First-principles data

HSE06@PBE predicts that the (001) face of ZrOS (space group #198) (thickness t = 8.5 Å) has an ionization energy of 5.42 eV.